compound, space group, functional, result
SrCaZnBi2, "Cmc21, no. 36", r²SCAN+rVV10, a-axis electron effective mass 0.12 m_0; c-axis electron effective mass 0.61 m_0; effective mass of electrons along the crystallographic b axis 0.93 m_0
AlSe, "C2/m, no. 12", r²SCAN+rVV10, CBM effective mass 0.48 m_0
Pd6PtGe2, "R-3m, no. 166", DFT-r2SCAN, average Pd Bader charge -0.11 e; average Pt Bader charge -0.39 e; average Ge Bader charge 0.53 e
La6CSe5, C2/m, r²SCAN+rVV10, volume 27.0 Å³/atom